Computed values

When Nb3CoRu2Si3 (Amm2, no. 38) is calculated with optB88-vdW (remark: doubtful: it includes the strain energy of another functional's geometry), the ΔH_mix relative to NbRuSi (P-62m) and NbCoSi (P-62m) is 3.271 meV per atom.